{"formula": "TaMn3Ni12(114) surface", "sg": "No. 123", "xc": "r²SCAN", "work function [eV]": 4.72}
{"formula": "Zr2Co2In(201) surface", "sg": "No. 127", "xc": "r²SCAN", "work function [eV]": 4.00}